keatite (SiO2) (space group P43212), (102) surface by DFT-r2SCAN => surface energy 1.8 J/m2; vs measured: SiO2 (phase not stated): mean surface energy = 0.307 J/m² (silica)